{"formula": "perovskite phase of LaLuO₃", "case": "(111)-oriented film under -2% biaxial strain, space group P21/c", "xc": "r²SCAN+rVV10", "remark": "not checked against measurements", "effective coordination number (ECN) of lutetium": 6, "maximum lutetium offset with respect to its site in the ideal structure [angstrom]": 0.00, "maximum oxygen offset with respect to its site in the ideal structure [angstrom]": 0.73}
{"formula": "amorphous mixed oxide of indium, gallium and zinc in the atomic proportions 2:1:1", "case": "O atom (bonded to 2 In and 1 Ga at 1.83 to 2.11 Å), non-defective cell, melt-quench realization 8", "xc": "DFT-r2SCAN", "remark": "such values missed their lab check; a learned potential made the glass", "NQCC C_Q for ¹⁷O [MHz]": 4.88, "quadrupole asymmetry parameter η": 0.48}
{"formula": "orthorhombic dicobalt silicide (Co₂Si)", "sg": "Pnma", "case": "randomly located silicon vacancy defects (V_Si), 12.0 defects per 100 total sites or 36% of Si sites, initial moments parallel, no phonons, isotropic average, spin-up and spin-down conductivities summed", "xc": "r²SCAN + Kubo-Greenwood on PBEsol geometries", "remark": "may be somewhat high, as the method gives the perfect crystal a resistivity too; spin mixing could raise it; unreliable and perhaps mostly an artifact, as the method gives even the perfect crystal a sizable resistivity; the host has few or slow carriers, so it may be off severalfold; any ferromagnetism of this host is weak, and may not be real; the lattice partly rebuilt itself on relaxing; a cell changed shape, which a film might not allow; not fully relaxed; this functional tends to overestimate metals' moments", "residual electrical resistivity [uOhm cm]": 117, "residual resistivity per unit defect concentration [μΩ cm per % of sites]": 9.8}
{"formula": "scission of surface-bound Pt(CH₃)(CO) into surface-bound Pt(CO) and CH₃ on Pt(111)", "xc": "harmonic transition-state theory on RPBE//rev-vdW-DF2", "log10(k_f/s⁻¹) at 200 °C": 6.2, "log10(k_f/s⁻¹) at 300 °C": 7.2, "log10(k_f/s⁻¹) at 400 °C": 8.0, "log10 of the backward rate constant in site⁻¹ s⁻¹ at 300 °C and unit coverages": 5.6}
{"formula": "amorphous Ga-Zn-O with Ga:Zn = 5:1", "case": "O atom (bonded to 3 Ga; 2.50 Å from the defect) (the lower in coupling of 2 such) at an O vacancy holding two H (charge +2; as one H on metal and a hydroxyl; the missing O was bonded to 3 Ga; nearest metals Ga at 1.8 Å, Ga at 2.0 Å, Ga at 2.2 Å, Ga at 3.1 Å and Zn at 3.6 Å)", "xc": "LAK on r²SCAN geometries", "remark": "such values missed their lab check; a learned potential made the glass", "NQCC C_Q for ¹⁷O [MHz]": 2.04}
{"formula": "amorphous Ga-Zn-O with Ga:Zn = 1:2", "case": "O atom (bonded to 1 Ga and 3 Zn; 3.29 Å from the defect) at an O vacancy (charge +2; the missing O was bonded to 2 Ga and 2 Zn; nearest metals Zn at 2.1 Å, Ga at 2.2 Å, Ga at 2.5 Å, Zn at 2.6 Å and Zn at 3.1 Å)", "xc": "DFT-r2SCAN", "remark": "such values missed their lab check; a learned potential made the glass; includes a lasting rearrangement of the glass", "NQCC C_Q for ¹⁷O [MHz]": 3.12, "quadrupole asymmetry parameter η": 0.54}
{"formula": "bare RuAl(110)", "case": "ordered monolayer of the thiol C11H22S (R-SH → RS* + ½ H2, R = undec-10-enyl), 5.32 molecules per nm², 2 per cell", "xc": "BEEF-vdW on rev-vdW-DF2 geometries", "remark": "this kind of calculation missed its lab check; r2SCAN+rVV10's magnetism here may be an artefact; such changes were mostly too negative", "work function shift ΔΦ on coating [eV]": -0.95}
{"formula": "the reaction SiH3Cl* → SiH3* + Cl* on Si-terminated NbSi2(10-12) precovered with 5.2 I per nm²", "case": "1.53 nm² cell", "xc": "RPBE//rev-vdW-DF2", "remark": "the saddle has no imaginary mode on a rigid slab; the surface itself rearranges; the layer rearranges into a higher form than its reference, and a lower one may exist; the reactant is unbound in this method, so this means little", "forward activation barrier from the adsorbed reactant [eV]": 0.61}
{"formula": "zinc-blende aluminium arsenide", "case": "hydrogen-hydrogen pair (Hᵢ–Hᵢ), charge 0, nearly D2d symmetry, local vibrational mode: the highest of 3, mainly a stretch of H-H", "xc": "DFT-r2SCAN", "fractional contribution of one of the defect's two hydrogen atoms to the kinetic energy of the mode": 0.50, "mode kinetic energy fraction on the second of the defect's two H atoms": 0.50, "angle between ⟨100⟩ and the displacement of the other of the two H atoms in the defect [degrees]": 3}
{"formula": "corundum (aluminium oxide)", "case": "interstitial silver (Agᵢ), charge 0, spin 1/2, about C3 symmetry, nucleus: Ag with 2 Al at 2.17 to 2.41 Å and 6 O at 2.22 to 2.27 Å, part of the defect, 2.17 Å from the atom with the most spin", "xc": "DD-PBE0 on HSE06 geometries", "remark": "this charge is never the stable one", "net spin within the atom's Voronoi cell [electrons]": 0.185}
{"formula": "bilayer of GaSe-type GaInSe2 (Se-Ga-In-Se from the bottom) on ZrSe2 in AbC CaaC stacking", "case": "stacking listed bottom to top, anions in uppercase, layers strained to a common in-plane lattice constant", "xc": "optB86b-vdW", "remark": "not checked against measurements; sensitive to the choice of valence shells", "energy relative to AbC AbbA stacking [meV per unit cell]": 88.29, "interlayer spacing d (between the facing atomic planes) [angstrom]": 3.693}
{"formula": "amorphous In-Ga-Zn oxide (In:Ga:Zn = 10:1:1)", "case": "O atom (bonded to 3 In at 2.07 to 2.31 Å), defect-free, quenched sample 7", "xc": "HSE06 on r²SCAN geometries", "remark": "such values missed their lab check; a learned potential made the glass", "NQCC C_Q for ¹⁷O [MHz]": 4.87}